Calculated properties

- potassium silver gold carbide (K2AgAuC4) (Pmmm): HSE06 E_mix (ref. KAgC2 and KAuC2, both P42/mmc) -0.504 meV/atom
- ScAsTe(010) slab (Pnma), 7.8 Å film: r2SCAN+SOC ionization potential (IP) 4.8 eV
- titanium vanadium silicide (Ti9VSi6) (P312): HSE12s density of states within about 0.4 eV of the Fermi energy 0.406 states/eV per atom
- intermetallic Hf2Au3(110) slab (P4/nmm), 9.9 Å film: HSE06 electron work function 4.5 eV
- Hf3RuZn2 (P4/mmm), (110) surface, 6.9 Å film: HSE06 (remark: doubtful: it includes the strain energy of another functional's geometry) surface energy σ 2.0 J/m^2
- intermetallic Sr2AgGa(010) slab (Amm2), 9.1 Å film: BLYP (remark: doubtful) density of states within about 0.2 eV of the Fermi energy 0.747 states/eV per atom
- Rb3OI(11-20) slab (P63/mmc), 15.4 Å film: HSE06 calculated minimum direct band gap 1.575 eV
- FeCu2Al4 (I4/mmm), (101) surface, 3.8 Å film: PET-OMAD-S (machine-learned potential) surface energy σ 1.7 J/m^2